DFT results

* ScSiSe₃ (R3̄): r²SCAN+rVV10 net magnetic moment 0.00 μB per atom
* TbAuGe₂ (Immm): r²SCAN formation energy -0.56 eV per atom